Al0.67Sc0.33N in the flat-layer P6_3/mmc-type hexagonal structure (planarity imposed), 2.08% of cation sites occupied by B, no applied stress, one SQS realization with cell contents Al31Sc16BN48
functional: r2SCAN+rVV10
Bader charge of Al (average): 2.51 e
Bader charge of Sc (average): 1.88 e
Bader charge of B (average): 2.21 e
Bader charge of N (average): -2.29 e

monoclinic (P21/c) HfO2 with Al on 6.25% of the cation sites and compensating vacancies on 1.56% of the O sites, with the dopants filling adjacent cation planes in turn, normal to the polar phase's c axis, stress-free, Hf30Al2O63 cell
functional: r2SCAN+rVV10
Bader charge of Al (average): 2.58 e
Bader charge of Hf (average): 2.72 e
Bader charge of O (average): -1.38 e

w-Al0.75Sc0.25N:In with In at 16.7% of cation sites, no applied stress, one SQS realization with cell contents Al28Sc12In8N48
functional: r2SCAN+rVV10
Bader charge of Al (average): 2.49 e
Bader charge of In (average): 1.54 e
Bader charge of Sc (average): 1.89 e
Bader charge of N (average): -2.18 e

w-AlN:Y with Y at 16.7% of cation sites, (0001) film, in-plane biaxial strain +1%, a single quasi-random Al40Y8N48 configuration
functional: r2SCAN+rVV10
Bader charge of Al (average): 2.49 e
Bader charge of Y (average): 1.98 e
Bader charge of N (average): -2.40 e

AlN in the flat-layer P6_3/mmc-type hexagonal structure (planarity imposed), 8.33% of cation sites occupied by La, epitaxial constraint: wurtzite-phase (0001), biaxial strain -2%, single quasirandom configuration, Al44La4N48
functional: r2SCAN+rVV10
Bader charge of Al (average): 2.50 e
Bader charge of La (average): 1.79 e
Bader charge of N (average): -2.44 e

zinc blende AlN with Mg on 25% of the cation sites and Zr on 25% of the cation sites, stress-free, one quasi-random Al24Mg12Zr12N48 cell
functional: r2SCAN+rVV10
Bader charge of Al (average): 2.48 e
Bader charge of Zr (average): 2.25 e
Bader charge of Mg (average): 1.69 e
Bader charge of N (average): -2.22 e

polar orthorhombic Pca2_1 phase of HfO2 with 12.5% of its cations replaced by Al clustered on neighbouring sites and 3.12% of its O sites vacant for charge compensation, no applied stress or strain, modeled with a Hf28Al4O62 cell
functional: r2SCAN+rVV10
Bader charge of Al (average): 2.58 e
Bader charge of Hf (average): 2.73 e
Bader charge of O (average): -1.40 e

wurtzite AlN alloyed with Zn and V at 4.17% and 2.08% of the cation sites, respectively, no applied stress, one SQS realization with cell contents Al45Zn2VN48
functional: r2SCAN+rVV10
Bader charge of Al (average): 2.50 e
Bader charge of Zn (average): 1.09 e
Bader charge of V (average): 2.02 e
Bader charge of N (average): -2.43 e

w-Al0.67Sc0.33N:Lu with Lu at 16.7% of cation sites, no applied stress, one SQS realization with cell contents Al24Sc16Lu8N48
functional: r2SCAN+rVV10
Bader charge of Al (average): 2.49 e
Bader charge of Sc (average): 1.88 e
Bader charge of Lu (average): 1.93 e
Bader charge of N (average): -2.19 e

wurtzite AlN with Ga on 33.3% of the cation sites, stress-free, one quasi-random Al32Ga16N48 cell
functional: r2SCAN+rVV10
Bader charge of Al (average): 2.50 e
Bader charge of Ga (average): 1.66 e
Bader charge of N (average): -2.22 e

zinc-blende-type AlN alloyed with Mg and Si at cation fractions of 12.5% and 12.5%, respectively, no applied stress, one SQS realization with cell contents Al36Mg6Si6N48
functional: r2SCAN+rVV10
Bader charge of Al (average): 2.49 e
Bader charge of Si (average): 3.14 e
Bader charge of Mg (average): 1.69 e
Bader charge of N (average): -2.47 e

rock salt Al0.83Sc0.17N with compensating vacancies on 4.17% of the cation sites and compensating vacancies on 4.17% of the N sites, no applied stress, one SQS realization with cell contents Al38Sc8N46
functional: r2SCAN+rVV10
Bader charge of Al (average): 2.53 e
Bader charge of Sc (average): 1.88 e
Bader charge of N (average): -2.41 e